1. ordered Hf<sub>0.5</sub>Ti<sub>1.5</sub>Ge (space group I4mm): PBEsol density of states within about 0.2 eV of the Fermi level 0.911 states/eV per atom, shear modulus (Hill average) 63.43 GPa, Young's modulus (Hill average) 164.9 GPa, elastic constant C11 176.8 GPa, elastic constant C12 131.4 GPa, elastic constant C13 83.68 GPa
2. SnPtS2Te2 (space group P2/m): LDA (remark: doubtful: it relaxed to a cell whose proportions differ from the given one's by over 8%) density of states within about 0.2 eV of the Fermi level 0.288 states/eV per atom
3. PdRhLa<sub>2</sub> (space group Amm2): OFR2 density of states within about 0.2 eV of the Fermi level 0.601 states/eV per atom, mean Fermi velocity 5.042 10⁵ m/s
4. Co<sub>3</sub>Si (space group Pm-3m), +0.75% biaxial strain in the (111) plane: PBEsol density of states within about 0.2 eV of the Fermi level 1.395 states/eV per atom, mean Fermi velocity 1.898 10⁵ m/s, spin polarisation near the Fermi level -35.33 %, largest spin moment on one atom 0.395 μB, energy relative to the unstrained cell 2.026 meV/atom, mean in-plane stress, positive in tension 4.055 GPa
5. La2InGe (space group P4/mmm): v2-sregTM density of states within about 0.2 eV of the Fermi level 0.700 states/eV per atom, mean Fermi velocity 3.607 10⁵ m/s
6. Au<sub>4</sub>Mn (space group I4/m): HISS density of states within about 0.2 eV of the Fermi level 0.233 states/eV per atom, spin polarisation near the Fermi level -4.31 %, largest spin moment on one atom 4.629 μB [measured: ordered moment = 4.15 μB (for Mn)]
7. NbTaGe (space group I4mm), on the lattice of TaNbSn: r²SCAN density of states within about 0.2 eV of the Fermi level 0.467 states/eV per atom, mean Fermi velocity 4.839 10⁵ m/s, Drude plasma energy (mean over directions) 4.177 eV, Drude plasma energy (in the basal plane) 3.866 eV, Drude plasma energy (along c) 4.738 eV, resistivity times mean free path, ρλ (mean over directions) 16.55 10⁻¹⁶ Ω m²
8. RhTa<sub>5</sub> (space group P4/mmm), +1% biaxial strain in the (001) plane: HSE06 density of states within about 0.2 eV of the Fermi level 0.639 states/eV per atom, energy relative to the unstrained cell 3.238 meV/atom, mean in-plane stress, positive in tension 3.157 GPa